compound; method; minimum interfacial distance [angstrom]; interface dipole (ID) [eV]
trigonal MgI2(01-11) covered by tetragonal TaO2(100), fit 3; r²SCAN+rVV10; 1.95; -0.125